Task: estimate the DFT (PBEsol) result for Ca2N3Ru2 (C2/m, monoclinic).
Answer: mean distance between the ruthenium site and the 4 closest atoms 2.133 Å